compound & symmetry & case & method & result \\
\hline
Ag3 Al1 & Pm3̄m, no. 221 & - & DFT (PBEsol) & density of states within about 0.2 eV of the Fermi level 0.295 states/eV per atom; mean Fermi velocity 11.68 10⁵ m/s; Drude plasma energy (mean over directions) 8.395 eV; resistivity times mean free path, ρλ (mean over directions) 8.635 10⁻¹⁶ Ω m² \\
Ti3TaN & Pm-3m & - & LDA+U & density of states within about 0.2 eV of the Fermi level 0.550 states/eV per atom \\
Au1 Ga1 Y1 Zn2 & I4̄m2, no. 119 & - & DFT (r2SCAN) & density of states within about 0.2 eV of the Fermi level 0.453 states/eV per atom \\
Rh3Pd & I4/mmm & - & DFT (PBEsol) & density of states within about 0.2 eV of the Fermi level 1.488 states/eV per atom; mean Fermi velocity 3.489 10⁵ m/s; Drude plasma energy (mean over directions) 7.073 eV; Drude plasma energy (in the basal plane) 7.491 eV; Drude plasma energy (along c) 6.151 eV; resistivity times mean free path, ρλ (mean over directions) 4.543 10⁻¹⁶ Ω m² \\
C3 Nb1 V1 W1 & I4mm, no. 107 & +0.5% strain applied along the [100] axis & SCAN+rVV10 & density of states within about 0.2 eV of the Fermi level 0.453 states/eV per atom \\
Nb1 Sn2 Te2 & I4/mmm, no. 139 & - & r2SCAN+D3(BJ) & density of states within about 0.2 eV of the Fermi level 0.540 states/eV per atom; shear modulus (Hill average) 27.60 GPa; Young's modulus (Hill average) 69.23 GPa; elastic constant C11 125.9 GPa; elastic constant C12 35.96 GPa; elastic constant C13 18.27 GPa \\
N2 Sr1 Ta1 & R3̄m, no. 166 & - & WC & density of states within about 0.2 eV of the Fermi level 0.338 states/eV per atom; mean Fermi velocity 5.818 10⁵ m/s \\
orthorhombic Cu₂GeSe₃ & Imm2, no. 44 & (010) plane strained biaxially by +1% & DFT-LDA & density of states within about 0.2 eV of the Fermi level 0.170 states/eV per atom \\